Computed values

At the DFT (PBE) level, ordered ScCl1.5Br1.5 (Pm, No. 6) (remark: doubtful: it includes the strain energy of another functional's geometry) shows an enthalpy of formation of -1.92 eV per atom.